crystal & symmetry & system & functional & remark & result \\
\hline
SiH3 on Ir(111) in the presence of preadsorbed acac (1.9 ligands/nm²) & - & 1.61 nm² cell, acac: acetylacetonate & rev-vdW-DF2 & a bond is so stretched that an adsorbate may be little more than its pieces & shortest bond from adsorbate Si to surface Ir 2.33 Å; shortest bond from adsorbate H to surface Ir 1.61 Å; longest Si-H bond length within the adsorbate 1.51 Å \\
elementary step MoBr4* → MoBr3* + Br* on I-covered Mo(110) with 5.3 preadsorbed I atoms per nm² & - & supercell area of 1.12 nm² & harmonic transition-state theory on r2SCAN+rVV10//rev-vdW-DF2 & the same calculation in rev-vdW-DF2 missed its lab check on clean surfaces' barriers; the layer rearranges into a higher form than its reference, and a lower one may exist; the barrier may be too high, as the path starts above the reactants' lowest state; the barrier may be too low, as DFT didn't follow the whole path & log10 of the forward rate constant in s⁻¹ (200 °C) -3.7; log10 of the forward rate constant in s⁻¹ (300 °C) -0.8; log10 of the forward rate constant in s⁻¹ (400 °C) 1.2; log10 of the backward rate constant in s⁻¹ (300 °C, per site at unit coverages) -6.8 \\
unsupported (110) thin film of fluorite-structured CeO2 (Fm-3m) with 8 cation layers & - & 42 Å² surface cell, 2 × (one O swapped for 2 F) on each of the top and bottom faces & r2SCAN on r2SCAN+rVV10 geometries & not checked against measurements & surface energy (mean of both faces, relative to the crystal and free HF and H2O at 0 K) -0.33 J/m2; energy relative to the bulk cubic (fluorite, Fm-3m) phase and free HF and H2O at 0 K -106.6 meV per cation; energy change from the bare film (per O replaced by 2 F, taking up HF and giving off H2O, negative if favorable) -2.008 eV; magnitude of the difference between its faces' vacuum levels 0.00 eV \\
gaseous Co(CO)3⁻ & - & anion of: tricarbonylcobalt & ωB97M-V//ωB97X-D3(BJ) & - & ground-state spin multiplicity 1 \\
diamond cubic elemental silicon & Fd-3m, no. 227 & indium-silicon pair (In_Si–Si_i), charge 0, spin 1/2, about Cs symmetry, nucleus: Si with 4 Si at 2.35 to 2.37 Å, 2.8 Å from the atom with the most spin & PBEsol on HSE06 geometries & probably depends on the cell's size & net spin on the atom (in its Voronoi cell) 0.010 electrons \\
reactant complex of the gas-phase abstraction Pt(MeCp)(CH3)3 + H → Pt(cyclo[C(CH2)CHCHCHCH])(CH3)3 + H2 & - & multiplicity = 2 & PBE0-D3(BJ)//ωB97X-D3(BJ) & not checked against measurements & enthalpy at 298 K relative to the separated reactants 0.6 kJ/mol \\
zircon-type hafnium orthosilicate & - & nitrogen-hydrogen pair (N_O–H_i), charge +1, spin 1/2, about C1 symmetry, nucleus: O with 1 Si at 1.61 Å and 2 Hf at 2.18 to 2.26 Å, 2.54 Å from the atom with the most spin & r2SCAN on HSE06 geometries & this charge is never the stable one; in a test radical the isotropic part was over 25% off the all-electron value & isotropic ¹⁷O hyperfine coupling a -9.34 MHz; axial ¹⁷O hyperfine coupling b (A∥ = a + 2b) -8.26 MHz \\
Cl-passivated Si(001)-(2×1) & - & reaction P(SiH3)3(g) + Cl* → P(SiH3)2* + SiH3Cl(g) (exchange with a surface group; the two bonds swap partners) at a surface Ge atom next to Si, 2.36 nm² supercell & transition-state theory on rev-vdW-DF2//r2SCAN+rVV10 & not checked against measurements & log10 of the rate constant of crossing the barrier in s⁻¹ (from the adsorbed state, 800 °C) 5.0 \\
one Rh atom on free-standing monolayer h-BN with a four-atom hole (one N and its three neighbours) whose 6 rim atoms are replaced by O & - & - & RPBE on r2SCAN+rVV10 geometries & the same calculation in r2SCAN+rVV10 missed its lab check & binding energy (at its deepest site, against the free atom, positive if bound) 0.43 eV; energy relative to the free atom (at the transition state for passing through) 0.21 eV; energy relative to an adatom on the pristine sheet (at its deepest site) 0.17 eV; energy relative to an adatom on the pristine sheet (at the transition state for passing through) 0.80 eV \\
H impurity in a Σ5(001) twist boundary of FCC Rh & - & areal solute density 1.38 atoms/nm² & r²SCAN & this method missed its lab check & segregation energy from its most stable site in bulk Rh (negative if bound) (most stable site) -0.28 eV \\
monoclinic HfO2 & P21/c & F on O's site next to interstitial H, charge 0, at a 3-fold site of O, C1 symmetry, atom: the defect's H, with 3 Hf, 1 F and 3 O as neighbours & r²SCAN & - & single-atom (Einstein) wavenumber (stiffest axis, with all other atoms held) 1424 cm-1; single-atom (Einstein) wavenumber (middle axis, with all other atoms held) 1362 cm-1; single-atom (Einstein) wavenumber (softest axis, with all other atoms held) 930 cm-1 \\
a (110) superlattice of rock-salt MgO and BeO & - & 2 and 1 cation planes in turn, stress-free, space group P21/m, pseudocubic axes a ≤ b & r2SCAN+rVV10 & this method missed its lab check & soft-mode frequency along a 407 cm-1; soft-mode frequency along b 407 cm-1; soft-mode frequency along c 313 cm-1; soft-mode share of the ionic permittivity along a 0.31; soft-mode share of the ionic permittivity along b 0.31; soft-mode share of the ionic permittivity along c 0.17 \\
amorphous Si3N4 with 4.3 NH2 and 4.3 NH per nm² & - & reaction N-H* + Ru(tmm)(CO)3 → N-Ru(CO)3(tmm·H)* (Ru(tmm)(CO)3 = tricarbonyl(trimethylenemethane)ruthenium) at a full inhibitor layer of benzoic acid (bound by PhCOOH + NH2* → C7H5O2* + NH3; 4.3 per nm²), less one molecule per cell,, 1.16 nm² cell, gas at 10 Pa & transition-state theory on optB88-vdW//r2SCAN+rVV10 & not checked against measurements; from a constrained structure, not a true saddle; its edge-sharing tetrahedra may be unusually reactive; one patch of a glass that a learned potential made; the product can fall back, so it assumes a further step that takes 1 s; the slab has a lower form; the true top may be higher; with estimated vibrations & log10 of the net rate per site in s⁻¹, ignoring competing reactions (150 °C) -32.3; log10 of the net rate per site in s⁻¹, ignoring competing reactions (250 °C) -28.7; log10 of the net rate per site in s⁻¹, ignoring competing reactions (350 °C) -26.3 \\
YAG (yttrium aluminum garnet) & - & antimony at the yttrium position (Sb_Y) & r²SCAN & - & unpaired electrons (charge +2) 0.0; unpaired electrons (charge +1) 1; unpaired electrons (charge 0) 0.0; local moment on the Sb atom (charge +1, in its PAW sphere) 0.28 μB \\
hydroxylated (101) surface of α-cristobalite SiO2, 4.9 OH nm⁻², all single silanols & - & reaction O-SiPh(OMe)2* + H → O-SiPh(OMe)* + MeOH (ligand's removal by a hydrogen atom; following O-H* + SiPh(OMe)3 → O-SiPh(OMe)2* + MeOH; the grafted Si is bonded to one O of the surface), 1.63 nm² supercell & ωB97M-V//r2SCAN+rVV10 & not checked against measurements & reaction energy (from the separated reactants to the separated products) 1.18 eV \\
Al-site Ru at the [1-10] symmetric tilt Σ3 (112) grain boundary in CsCl-type IrAl & - & ground-state solute position, one solute per 0.88 nm² of boundary & r²SCAN & - & shortest Ru-Al distance from the solute 2.34 Å; shortest Ru-Ir distance from the solute 2.60 Å; Bader charge of the Ru solute -0.62 e; Hirshfeld magnetic moment of the Ru solute 0.46 μB; Voronoi volume of the Ru solute 14.5 Å³ \\
4H-carborundum & P6_3mc, no. 186 & indium at the silicon position (In_Si), 4H polytype, charge 0, spin 1/2, on the hexagonal site of Si, about C1 symmetry, nucleus: C with 3 Si at 1.84 to 1.86 Å and 1 In at 2.13 Å, 3.47 Å from the atom with the most spin & HSE06 & - & isotropic ¹³C hyperfine coupling a 14.6 MHz; axial ¹³C hyperfine coupling b (A∥ = a + 2b) 18.1 MHz; net spin on the atom (in its Voronoi cell) 0.178 electrons; net s spin on the atom (in its PAW sphere) 0.005 electrons; net p spin on the atom (in its PAW sphere) 0.101 electrons \\
amorphous In-Zn oxide (In:Zn = 1:3) & - & hydroxyl's O at interstitial H (charge +1) & HSE06 on r2SCAN geometries & such values missed their lab check; a learned potential made the glass; some sites include a lasting rearrangement of the glass & size of the quadrupole coupling C_Q of ¹⁷O (mean over 15 sites) 4.72 MHz; size of the quadrupole coupling C_Q of ¹⁷O (lowest of 15 sites) 3.11 MHz; size of the quadrupole coupling C_Q of ¹⁷O (highest of 15 sites) 6.20 MHz; scatter (1σ) of the size of the quadrupole coupling C_Q of ¹⁷O (over 15 sites) 0.99 MHz; size of the quadrupole coupling C_Q of ¹⁷O (mean over the 3 sites where it's bonded to 1 In and 2 Zn) 5.34 MHz; size of the quadrupole coupling C_Q of ¹⁷O (mean over the 9 sites where it's bonded to 3 Zn) 4.69 MHz \\
zinc-blende indium(III) phosphide & F-43m, no. 216 & silicon at an interstitial site (Si_i), in the q = +2 charge state & HSE06 & - & on-site force constant of Si (in any direction) 6.8 eV/Å² \\
the aqueous reaction H2O2 + GeH(GeH3)2(SiH3) → H2O + GeH(GeH3)(SiH3)(OGeH3) & - & undissociated molecules at 1 mol/L in pure water, no explicit solvent & DLPNO-CCSD(T)/CBS//B3LYP-D4 plus ωB97M-V/SMD solvation & checked against only a few measurements & Gibbs energy of reaction at 25 °C -337.8 kJ/mol \\
post-reactive complex for TaF5 + Al(CH3)2Cl → TaClF4 + Al(CH3)2F (ligand exchange, gas phase) & - & total electron spin 0 & ωB97X-D3(BJ) & - & entropy at 298 K and 1 bar relative to the separated reactants -182.0 J/(mol K); F-Al distance (additional bond between the two reactants) 1.86 Å; F-Al Mayer bond order (additional bond between the two reactants) 0.51; total Hirshfeld charge on the first reactant's atoms -0.08 e \\
aqueous Si-O scission with the HF/H3O⁺ pair as the etchant (Si(OH)F2-OSi(OH)3 cluster for SiO2) & - & 1 M pre-complexed etchant, +3 explicit H2O, associative route & ωB97M-V/C-PCM//B3LYP-D4 & this method missed its lab check; the change with temperature is unreliable & log10 of the Eyring rate per bond in s⁻¹ (80 °C, 1 mol/L of preassociated etchant) 4.3 \\
reaction Ru(cyclo[C(CHCH3)CHCHCHCH])* → Ru* + cyclo[C(CHCH3)CHCHCHCH]* on Ru/Si-terminated CsCl-type RuSi(110) & - & - & r2SCAN+rVV10//rev-vdW-DF2 & the same calculation in rev-vdW-DF2 missed its lab check & activation barrier from the adsorbed reactant 2.04 eV \\
amorphous Ta2O5 with 4.7 OH per nm² & - & reaction O-H* + Ru(PhEt)(Et-chd) → O-Ru(PhEt)(Et-chd·H)* (Ru(PhEt)(Et-chd) = (1-ethyl-1,4-cyclohexadiene)(ethylbenzene)ruthenium), 1.27 nm² cell & r2SCAN+rVV10 & a structure isn't fully relaxed; one patch of a glass that a learned potential made; the path runs on past a lower product; the slab has a lower form & length of the new H-C bond in the product 1.09 Å; length of the new Ru-O bond in the product 2.37 Å \\